First-principles data

r2SCAN+rVV10 with HSE06 band edges predicts that α-Mg3Sb2(0001) grown on tetragonal Cu2CdSnS4(001) has a valence offset (film less substrate) of 1.41 eV and a conduction offset (film less substrate) of 0.85 eV.
r2SCAN+rVV10 predicts that a cubic CoSi(110)/hexagonal Co(0001) stack has a work of separation of 3.77 J/m², a shortest distance across of 2.20 Å and a contact potential of -0.02 eV.
DFT-r2SCAN gives a ZrOs2/ZnO(0001) stack an interface energy of -1.99 J/m².
DFT-r2SCAN gives the Ir3Fe/a-ZrO2 interface (remark: a learned potential made the glass) a work function of the parted electrode of 4.992 eV and a unrelaxed work of separation of 2.107 J/m².
dielectric-dependent PBE0 predicts that amorphous Zr0.6Sm0.4O1.8 on 4H-SiC (remark: a learned potential made the glass; 4f levels left out) has a computed insulator gap of 5.752 eV.
dielectric-dependent PBE0 predicts that amorphous La0.7Si0.3O1.65 on Si (remark: a learned potential made the glass; this method failed its lab check) has a computed insulator gap of 6.038 eV.
r2SCAN with HSE06 band edges gives Zr5Ge3 on 6H-SiC(0001) (remark: this method failed its lab check) an electron barrier of 0.75 eV and a hole barrier of 2.15 eV.
r2SCAN+rVV10 with HSE06 band edges gives CaFe2O4-type SrY2O4(001) grown on cubic BeS(110) a valence offset (film less substrate) of -0.41 eV and a conduction offset (film less substrate) of 0.81 eV.
r2SCAN+rVV10 predicts that CoAl(110)/TiSi(210) has a work of separation of 3.19 J/m², a work of adhesion (at most twice the metal's surface energy) of 3.19 J/m², a contact angle of 79 degrees and a spacing of 1.81 Å.
r2SCAN+rVV10 with HSE06 band edges predicts that β-K2SO4(010) grown on cubic InP(110) has a valence offset (film less substrate) of -3.19 eV and a conduction offset (film less substrate) of 3.01 eV.
DFT-r2SCAN predicts that the largely disordered Hf3Pt/a-ZrO2 interface, interfacial oxygen 4.5 nm⁻² (remark: a learned potential made the glass; this method failed its lab check) has an effective work function of 3.760 eV.
r2SCAN+rVV10 gives the Sr2CuO2Br2 bilayer a work of separation of 0.309 J/m², a shear stiffness of 36.0 GPa/nm and a gap between the layers' outermost nuclei of 2.538 Å.
r2SCAN with HSE06 band edges predicts that the largely disordered Pb3Nb/a-Al2O3 interface, interfacial oxygen 2 nm⁻² (remark: a learned potential made the glass; doubtful) has a hole barrier of 3.721 eV.
r2SCAN with HSE06 band edges predicts that the Au3Mg/a-SiO2 interface (remark: a learned potential made the glass; doubtful) has a hole barrier of 5.262 eV.
r2SCAN with HSE06 band edges predicts that the crystalline Mo3ZrC4/a-HfSiO4 interface, interfacial oxygen 4.5 nm⁻² (remark: a learned potential made the glass; doubtful) has a hole barrier of 4.178 eV.
r2SCAN+rVV10 gives Mo(110)/BaO-terminated BaZrO3(001) (remark: the interface didn't stay intact) a spacing of 2.45 Å.
DFT-r2SCAN gives a-Mg0.8Al0.2O1.1 in contact with 4H-SiC (remark: a learned potential made the glass) an insulator density of 2.866 g/cm³ and an insulator's optical permittivity of 2.799.
r2SCAN+rVV10 predicts that Cu(001)/Hf-terminated HfB2(0001) has a work of separation of 4.18 J/m², a work of adhesion (at most twice the metal's surface energy) of 4.04 J/m², a contact angle of 0 degrees and a spacing of 2.30 Å.
r2SCAN+rVV10 gives Sr(001) on MoSi2(001) (molybdenum disilicide structure) a spacing of 2.17 Å.
r2SCAN+rVV10 with HSE06 band edges predicts that monoclinic InTaO4(010) covered by hexagonal Ru7B3(10-10) (remark: this method failed a lab check: a barrier's change between two metals on one substrate) has an electron barrier of 1.72 eV and a hole barrier of 3.64 eV.
r2SCAN+rVV10 with HSE06 band edges gives rhombohedral CuRhO2(10-14) covered by tetragonal WSi2(001) (remark: this method failed a lab check: a barrier's change between two metals on one substrate) an electron barrier of 1.04 eV and a hole barrier of 1.25 eV.
r2SCAN+rVV10 gives a tetragonal AlInAs2(001) [zincblende (100)]/monoclinic Ga2O3(100) stack a work of separation of 0.62 J/m², a shortest distance across of 2.26 Å and an interface dipole of 0.14 eV.
r2SCAN+rVV10 with HSE06 band edges predicts that orthorhombic Sb2S3(100) grown on GaSe(0001) [P63/mmc] has a valence offset (film less substrate) of -0.33 eV and a conduction offset (film less substrate) of -0.34 eV.
r2SCAN+rVV10 predicts that Ir(111) on NaCl(001) (rock salt structure) (remark: this method failed a lab check: a work of adhesion's change between two substrates) has a work of separation of 0.48 J/m², a work of adhesion (at most twice the metal's surface energy) of 0.48 J/m² and a contact angle of 147 degrees.
r2SCAN+rVV10 predicts that a X1-La2SiO5(010)/cubic TaC(100) stack (remark: an idealized interface; this method failed its lab check) has an inverse interface capacitance with relaxed ions of 0.3 m²/F and an added equivalent oxide thickness with relaxed ions of 0.1 Å.
r2SCAN+rVV10 predicts that a fcc Pt(110)/cubic Co2MnSi(110) stack has a work of separation of 4.70 J/m², a shortest distance across of 2.45 Å and a contact potential of 0.64 eV.
r2SCAN+rVV10 gives a cubic NiAl(110)/chalcopyrite ZnSnSb2(110) stack (remark: this method failed a lab check: work of separation) a work of separation of 1.58 J/m².
dielectric-dependent PBE0 gives a-P0.9Si0.1O2.45 in contact with Si (remark: a learned potential made the glass; this method failed its lab check) a computed insulator gap of 9.252 eV.
r2SCAN+rVV10 with HSE06 band edges predicts that Pnma SrCaSn(101) on I4/mmm Ca4Sb2O(001) has a valence offset (film less substrate) of 0.50 eV and a conduction offset (film less substrate) of -0.25 eV.
r2SCAN+rVV10 gives TiAl(101)/N-terminated Ta2N(−12−11) a spacing of 1.34 Å.
r2SCAN with HSE06 band edges predicts that a TiIr3/GaN(10-10) stack (remark: this method failed its lab check) has an electron barrier of 1.10 eV and a hole barrier of 2.05 eV.
HSE06 + spin-orbit coupling predicts that the Ga0.375Al0.625As/Al0.5625Ga0.4375P0.6875Sb0.3125 heterojunction on GaAs(001) has an electron barrier from the first layer into the second of -0.124 eV, a hole barrier from the first layer into the second of -0.330 eV, a computed first layer's gap of 1.955 eV and a computed second layer's gap of 1.501 eV.